Calculated properties

| compound | space group | system | functional | surface energy [J/m²] |
|---|---|---|---|---|
| CaMg3Cu | Pnma | (101) surface | DFT (r2SCAN) | 0.68 |
| CdSnGeAsP | #1 | (232) face | r2SCAN+rVV10 | 0.79 |
| Fe₁₂Rh | #148 | (101̄0) face | DFT (r2SCAN) | 2.56 |
| AlZr₄N₃ | #194 | (101̄1) face | DFT (r2SCAN) | 2.00 |
| Tl₄Nb₄O₁₃ | #51 | (011) face | DFT (r2SCAN) | 1.27 |
| HgIn₂Te | #166 | (101̄4) face | r2SCAN+rVV10 | 0.40 |
| Ba3SnO4 | Pnma | (101) surface | DFT (r2SCAN) | 0.51 |
| Nb₅Se₂ | #139 | (001) face | r2SCAN+D4 | 0.20 |